C6Cl2N4S2 [P21/c]; rVV10; electron effective mass: 1.78 electron masses
C6H6N2OS2 [P21]; HSE06+D3(BJ) (remark: doubtful); electron effective mass: 7.75 electron masses
SiO2 [P6322], -2.4% uniaxial strain along [11-20], other dimensions held; LDA; electron effective mass: 0.57 electron masses; vs measured: SiO2 (amorphous): electron mass 0.5 m_e (film, tunnelling effective mass, thermally grown thin oxide, Fowler-Nordheim tunnelling)
cesium mercury thallium telluride CsHg2TlTe4 [I222]; r²SCAN; electron effective mass: 0.34 electron masses
aluminum zinc tin nitride Al2ZnSnN4 [Pm]; PBEsol; electron effective mass: 0.17 electron masses
pseudobrookite-type Ti2MgO5; PBEsol (remark: doubtful); electron effective mass: 1.74 electron masses
potassium gallium bismuth hydride KGaBiH [P3m1]; HSE06; electron effective mass: 0.03 electron masses
C3H9ClSi [P21/m], +3% biaxial strain in the (100) plane, other dimensions held; r2SCAN+D3(BJ); electron effective mass: 0.54 electron masses
C18H4F4N4S4 [P-1]; r2SCAN+rVV10 (remark: doubtful); electron effective mass: 2.05 electron masses
Ga4HgAs4S [R3m]; PBEsol (remark: doubtful: the gap is so narrow that the bands may be inverted); electron effective mass: 0.02 electron masses
CO2 [C2/c], at 6 GPa; EV93 (remark: doubtful); electron effective mass: 0.85 electron masses
Sn3MgO4 [Amm2]; r2SCAN+rVV10; electron effective mass: 0.31 electron masses
ordered Cd0.75Zn0.25Se [R3m]; HSE06; electron effective mass: 0.11 electron masses
B8 BaO, -3% biaxial strain in the (10-10) plane, other dimensions held; HSE06 (remark: doubtful); electron effective mass: 0.53 electron masses; vs measured: unstrained BaO (phase not stated): electron mass 0.59 m_e (600 K, Hall mobility)
HgCu2SiS2TeSe [P1], -1.5% biaxial strain in the (001) plane; r²SCAN; electron effective mass: 0.12 electron masses
calcium manganese chloride CaMnCl6 [R-3]; r²SCAN; electron effective mass: 2.85 electron masses
N [C2/m], at 1.5 GPa; GLLB-SC (remark: doubtful: the differences between the cells may be largely numerical noise or rounding); electron effective mass: 1.83 electron masses
lead cadmium tin selenide Pb2Cd2SnSe5 [P-1]; r²SCAN; electron effective mass: 0.31 electron masses
lead zirconium tin oxide Pb2ZrSnO6 [Pm]; PBEsol; electron effective mass: 0.45 electron masses
ordered Mg0.2Hg0.2Zn0.6S [Imm2], on the lattice of MgHgZn3Se5; PBEsol; electron effective mass: 0.13 electron masses
vanadium molybdenum oxide V2MoO8 [Cmm2]; r²SCAN; electron effective mass: 1.01 electron masses
HgCN2 [P21/c], at 4 GPa; rev-vdW-DF2; electron effective mass: 0.50 electron masses
SnHgAgLiS3Te [Cm]; r²SCAN; electron effective mass: 0.15 electron masses
orthorhombic-I HfO2 [Pbca], +3% shear strain between [001] and [010]; PBEsol; electron effective mass: 1.17 electron masses
lutetium silver sulfide LuAgS2 [I41md], at 6 GPa; BLYP+D3 (remark: doubtful); electron effective mass: 0.60 electron masses
strontium magnesium oxide SrMgO4 [C2], +1.5% biaxial strain in the (100) plane, other dimensions held; HSE06; electron effective mass: 1.44 electron masses
ZnAuAgSiS4 [I-4], +2% biaxial strain in the (001) plane, other dimensions held; optB88-vdW; electron effective mass: 0.16 electron masses
C14H4Cl6N4 [P-1]; LDA (remark: doubtful); electron effective mass: 4.59 electron masses
monoclinic benzene (C6H6) [P21/c], at 1.5 GPa; GLLB-SC; electron effective mass: 1.32 electron masses
SiSe2 [P6322]; r2SCAN+rVV10; electron effective mass: 0.23 electron masses
GaCrB2O6 [R-3], +2.25% uniaxial strain along [0001]; WC (remark: doubtful); electron effective mass: 3.96 electron masses
niobium oxide Nb2O5 [Pmma]; TASK; electron effective mass: 0.59 electron masses; vs measured: Nb2O5 (α): electron mass 4 m_e (oxygen-deficient, n-type, Seebeck effect)